Within PBE, Nb-site Zr in NbTaLi2O6 (space group R3) (1 in 4) is found to have a total spin moment ms of the cell of 0.999 Bohr magnetons and a maximum site-projected spin moment of 0.101 Bohr magnetons.
Within revPBE, Au-site Pd in fluorite-type In2Au (1 in 8) (remark: doubtful) is found to have a DOS near EF (about ±0.4 eV) of 0.333 states/eV per atom.
Within MACE-MPA-0+D3(BJ) (machine-learned potential), Bi2Sb2Se3Te3 (space group Cm) is found to have a mean atomic volume of 30.1 Å³/atom.
Within LDA, a 2D form of GaAl2InSe6 (space group Cm) (2 layers) (remark: doubtful) is found to have an ionization energy of 5.95 eV.
the SnAgLi2(110) surface (space group Fm-3m) (8.9 Å film) was studied in LDA (remark: doubtful), where its DOS near EF (about ±0.2 eV) equals 0.352 states/eV per atom.
the gamma-molybdenum monocarbide(11-20) surface (space group P-6m2) (8.7 Å film) was studied in PBEsol, where its DOS near EF (about ±0.2 eV) equals 0.466 states/eV per atom.
Sn-site Ga in SnAu5 (space group R32) (1 in 4) was studied in PBEsol (remark: doubtful), where its DOS near EF (about ±0.4 eV) equals 0.290 states/eV per atom.
Within PBEsol, a neutral N vacancy (site 1 of 2) in beta-Ge3N4 (space group P63/m) (28-atom cell) is found to have a calculated maximum bandgap in the neighbourhood of the Fermi energy of 0.364 eV and a calculated E_LUMO − E_HOMO of 0.000 eV.
Within PBE0, ZnK6Se4 (space group P6_3mc) is found to have a calculated energy gap of 3.21 eV.
Within PBE, a neutral Al vacancy in Hf2CuAl3 (space group R-3m) (24-atom cell) is found to have a DOS near EF (about ±0.4 eV) of 0.801 states/eV per atom.
Within rev-vdW-DF2, a neutral vacancy on the Te sublattice in a sheet of WSeTe (36-atom cell) (remark: doubtful) is found to have an ionization energy of 5.56 eV.
Within AM05, the (001) surface of WMo (space group P21/m) (15.6 Å film) (remark: doubtful: it includes the strain energy of another functional's geometry) is found to have a surface energy γ of 3.47 J/m2.
In the lab, MgO (Fm-3m) shows a mean surface energy of 1.04 J/m² (powder, smoke particles, heat of solution). the B3 magnesium oxide(110) surface (21.2 Å film) was studied in PBE, where its surface energy γ equals 1.32 J/m2.
the t-hafnium oxide(100) surface (5.3 Å film) was studied in PBE (remark: doubtful: it includes the strain energy of another functional's geometry), where its surface energy γ equals 1.73 J/m2.
NbW2Mo2 (space group Cm) was studied in SevenNet-l3i5 (machine-learned potential), where its incompressibility equals 259 GPa.
Within LDA, the (0001) face of vanadium digermanide (VGe2) (space group P6_222) (8.8 Å film) (remark: doubtful: it includes the strain energy of another functional's geometry) is found to have a surface energy γ of 1.90 J/m2.
the Ba2S3(110) surface (space group I4_1md) (6.5 Å film) was studied in PBE+D3(BJ), where its CBM depth below vacuum equals 2.32 eV.
Within PBEsol, the Al2CuCo(110) surface (space group P4/mmm) (8.1 Å film) is found to have an electron work function of 4.79 eV.
Within LDA, GaScIn2O6 (space group R3) (remark: doubtful) is found to have a hole eff. mass (directional harmonic avg.) of 1.905 m_0.
Al4GaN5 (space group Imm2) was studied in PBEsol, where its formation energy from the elements equals -1.32 eV/atom.
the α-beryllium oxide(10-10) surface (7.0 Å film) was studied in PBEsol, where its surface energy γ equals 1.50 J/m2.
titanium monosulfide (TiS) (space group P-6m2) was studied in PBE (remark: doubtful), where its DOS near EF (about ±0.2 eV) equals 0.189 states/eV per atom.
Te-site As in a sheet of molybdenum ditelluride (MoTe2) (12.5% As) was studied in r²SCAN (remark: doubtful), where its CBM depth below vacuum equals 4.87 eV.
GeC3 (space group P-4m2) was studied in PBEsol, where its elastic stiffness coefficient c44 equals 267.0 GPa.